Calculated properties

The reaction Si-O + H2O → Si-OH + H-O of one molecule with one Si-O bond in porous organosilicate glass (SiCOH) with a CH3:Si ratio of 2:3 (Si₂₇C₁₈O₄₅H₅₄ model) (at one 1.61 Å bond picked for a low transition state, with the attacked Si bonded to 4 O, and the leaving O to 2 Si at an angle of 148° to the bond, at the transition state) was studied in r2SCAN+rVV10 (remark: the glass is a bond-switching model), where its Bader charge on the attacked Si atom equals 3.27 e, its Bader charge of the leaving oxygen equals -1.56 e, its Bader charge of the oxygen from the molecule equals -1.38 e and its Bader charge of the transferred hydrogen equals 0.66 e.